Calculated properties

- GeSi3 in R3m, (11-20) surface, 7.8 Å film, hydrogen-capped: RPBE electron affinity 3.39 eV